| crystal | space group | case | functional | remark | result |
|---|---|---|---|---|---|
| Al(CH3CH(CH2)CH3)(Me-amd) adsorbed on Al-terminated NiAl(100) | - | Me-amd: N,N'-dimethylacetamidinate | optB88-vdW//rev-vdW-DF2 | the same calculation in rev-vdW-DF2 missed its lab check | formation energy (against Al(s), CH4(g), NH3(g) and H2(g)) 2.59 eV |
| uncoated beta-Ga2O3(010) | - | ordered monolayer of the phosphonic acid C18H39O3P (R-PO(OH)2 → RPO3H* + H*, R = octadecyl, H* on a surface anion) | BEEF-vdW on rev-vdW-DF2 geometries | this kind of calculation missed its lab check; at one density or more, protons moved, so the layer isn't quite the equation's product; at one density or more, includes a rearrangement of the surface | packing density with the lowest energy per molecule (out of 1.46, 2.91 and 4.37) 1.46 molecules/nm² |
| Pt(111) (clean surface) | - | N atom (in C2H6N; bonded to 2 C, and to 2 Pt of the surface) of the adsorbed product of the step SiMe3* → SiMe2* + Me* (earlier: SiMe3(NMe2) dissociates at its bond to NMe2), adsorbate coverage of 0.94 per nm² | PBEsol ΔSCF on r2SCAN+rVV10 geometries | its lab check passed, but had no case like this; the program warned about the relaxation's electronic state; the product may have lower forms | core-level N 1s binding energy (from the Fermi level, calibrated to one measured line) 398.76 eV |
| solid Cr(C8H12BN)(CO)3 (C8H12BN has SMILES C1=CB2CCCCN2C=C1) | - | molecular solid, P21/c, 4 f.u. per primitive cell | r2SCAN+rVV10//rev-vdW-DF2 | the same calculation in rev-vdW-DF2 missed its lab check on differences between like compounds; melting and decomposition are ignored | log10 of the vapor pressure in Pa (25 °C) -4.5; log10 of the vapor pressure in Pa (100 °C) -0.4; log10 of the vapor pressure in Pa (150 °C) 1.6; log10 of the vapor pressure in Pa (200 °C) 3.1; sublimation temperature at a vapor pressure of 1 Torr 440 K |
| diamond cubic Si | Fd-3m | Pt on Si's site next to interstitial H, in its lowest form at each charge | DFT-HSE06 | it may have changed its form | transition level above the valence band top at +2% biaxial strain in the (001) plane in the most favourable orientation (+1/0) 0.195 eV |
| a-Si2N2O slab carrying 1.7 NH2, 3.4 OH and 3.4 NH per nm² of surface | - | etch step (*N)(*O)2SiF + HF(g) + H2O(g) → (*N)(*O)SiF2 + *OH + H2O(g) (HF breaking the Si-O back bond, with H2O as the proton's relay), Si site, starting neighbours F 1.59 Å, O 1.62 Å, O 1.62 Å, N 1.70 Å, the 1.62 Å bond breaks, 1.18 nm² surface cell | r2SCAN+rVV10 | its edge-sharing tetrahedra may be unusually reactive; one patch of a glass that a learned potential made; one site of one small amorphous model; the surface is metastable, as it has a lower form | length of the new Si-F bond in the product 1.58 Å; length of the new O-H bond in the product 0.96 Å |
| amorphous In-Ga oxide (In:Ga = 2:1) | - | O atom (neighbours Ga at 1.89 Å (which has 5 O), Ga at 1.98 Å (5 O), In at 2.12 Å (5 O)), defect-free, quenched sample 6, 1 eV broadening, energy scale calibrated to ZnO's measured peak | LAK with a full core hole on r2SCAN geometries | not checked against measurements; a learned potential made the glass | peak cross-section of the O K-edge absorption (1st of 3 peaks) 1.30 Mb; peak cross-section of the O K-edge absorption (2nd of 3 peaks) 0.91 Mb; peak cross-section of the O K-edge absorption (3rd of 3 peaks) 0.36 Mb |
| a-InGaZnO (In:Ga:Zn = 1:4:1) | - | Ga atom (bonded to 4 O; 2.81 Å from the defect) at an O vacancy holding two H (charge +2; as one H on metal and a hydroxyl; the missing O was bonded to 3 Ga; nearest metals Ga at 1.5 Å, Zn at 2.9 Å, Ga at 3.0 Å, Ga at 3.0 Å and Ga at 3.0 Å) | HSE06 on r2SCAN geometries | such values missed their lab check; a learned potential made the glass; includes a lasting rearrangement of the glass | quadrupole coupling C_Q of ⁷¹Ga 17.6 MHz |
| ReCl5 + Si2H6 → Re(SiH3)Cl4 + SiH3Cl silylation transition state in the gas phase | - | on the triplet potential energy surface | ωB97X-V | - | Si-Cl distance (forming bond) 2.34 Å; Si-Cl Mayer bond order (forming bond) 0.62 |
| the aqueous equilibrium [Mg(C2H6O7P2)(H2O)4] ⇌ [Mg(C2H5O7P2)(H2O)4]⁻ + H⁺ | - | ligand, in any protonation state: 1-hydroxyethane-1,1-diphosphonate | ωB97M-V/C-PCM//B3LYP-D4 with no outer waters and a literature proton hydration energy | the same calculation in ωB97M-V/SMD missed its lab check | pKa at 25 °C 6.5 |
| wurtzite gallium(III) nitride | P63mc | fluorine dopant on a nitrogen site complexed with a zinc dopant on a gallium site, charge +1, atom: F with 3 Ga at 2.12 to 2.18 Å and 1 Zn at 2.43 Å, part of the defect | HSE06 ΔSCF on r2SCAN geometries | such values missed their lab check, which had only other elements | core-level F 1s binding-energy shift (relative to F on N's site at charge +2) -0.49 eV |
| elementary step SiH2I2* → SiHI2* + H* on the Co/Si-terminated CoSi(100) surface precovered by 3.2 Me-amd nm⁻² | - | 1.56 nm² cell, Me-amd: N,N'-dimethylacetamidinate | rev-vdW-DF2 | this method missed its lab check on clean surfaces' barriers; the layer has a lower arrangement that the search missed; the barrier may be too low, as DFT didn't follow the whole path; any barrier to entering the layer is left out | energy of the transition state relative to the gas-phase reactant -0.08 eV |